Calculated properties

## LiAgO in I4/mmm, No. 139
G0W0 with spin-orbit coupling results
theoretical bandgap: 2.62 eV

## KCaP in P4/nmm, No. 129
r2SCAN results
volumetric mass density: 1.95 g/cm3

## A15 Ta3Si in Pm-3n
r2SCAN+rVV10 results
average volume per atom: 16.4 Å³ per atom

## BeTe in P4/nmm, temperature: 300, bands: hse06, carriers: holes, doping: 19
AMSET (r2SCAN's bands fitted to HSE06's, with spin-orbit coupling) results
fraction of hole scattering due to polar phonons in the pure crystal at 300 K: 77 %
inverse hole lifetime due to polar phonons in the impurity-free crystal at 300 K: 14.7 per ps
AMSET-predicted Seebeck coefficient α at n_h = 10¹⁹ cm⁻³ and T = 300 K: 168 μV/K